formula	symmetry	theory	surface energy per unit area [J m⁻²]
cubic Be₁₅Cu₈Ta₆(331)	Fm3̄m, no. 225	r2SCAN	2.87